compound & symmetry & case & theory & remark & result \\
\hline
Ta5Te2 & No. 139 & freestanding sheet, 1-layer-thick film & rMS-RPBEl & - & workfunction 3.71 eV \\
CuLaO3 & No. 167 & - & HSE03 & - & electronic density of states near the Fermi level (within about 0.4 eV) 0.210 states/eV per atom \\
NiGe4 & P4/nbm & (001) surface, 10.4 Å film & GGA-PBEsol & - & workfunction 4.53 eV \\
Au4Ag5In & - & (100) film, about 7 Å thick (on the ordered crystal's own axes) & HSE & doubtful & workfunction 4.22 eV \\
Al2As4Ba2Sr & No. 2 & neutral Al vacancy (V(Al)), periodic cell with 36 atoms & HSE & doubtful & total spin magnetic moment of the cell 0.500 μ_B; maximum spin magnetic moment on a single atom 0.070 μ_B \\
Mo10Nb3TaTi2 & No. 47 & - & r²SCAN & - & formation energy -0.12 eV atom⁻¹ \\
Pd6YZn5 & - & (010) surface slab, ~12 Å slab cut parallel to the {110} planes of the tetragonal parent structure & GGA-PBEsol & - & electronic density of states near the Fermi level (within about 0.2 eV) 0.429 states/eV per atom \\
As4Ca2Cu3Mg & No. 115 & Ni incorporated on the Cu sublattice (Ni(Cu)) (4-fold site), 1 of 12 replaced & HSE & - & electronic density of states near the Fermi level (within about 0.4 eV) 0.137 states/eV per atom \\
(110) Cl2HfTe2 surface & No. 12 & 10.7 Å thick film & MS-PBEl & doubtful & electronic density of states near the Fermi level (within about 0.2 eV) 0.300 states/eV per atom \\
Ag2Pt5Rh2 & No. 44 & - & LDA (VWN) & - & electronic density of states near the Fermi level (within about 0.4 eV) 1.486 states/eV per atom \\
(110) H6IrK2Na surface & No. 225 & 8.5 Å thick film & r2SCAN+SOC & - & E_vac − E_VBM 4.02 eV \\
ScNi & - & (110) film, about 9 Å thick & HSE & - & electronic density of states near the Fermi level (within about 0.2 eV) 0.434 states/eV per atom \\
(11-20) Al5NiPt3 surface & No. 156 & 4.1 Å thick film & PET-OMat-S (machine-learned potential) & - & surface energy σ 1.24 J/m^2 \\
K2CdGeO4 & I-4 & (100) surface, 11.8 Å film & r2SCAN+D3(BJ)-ATM & - & calculated electronic band gap 2.64 eV \\
BaSI & C2/m & - & r2SCAN+D4+SOC & - & calculated lowest direct bandgap 2.023 eV \\
InZnZr2 & No. 139 & - & HSE & - & electronic density of states near the Fermi level (within about 0.2 eV) 0.613 states/eV per atom; Fermi velocity averaged over the Fermi surface 4.577 10⁵ m/s \\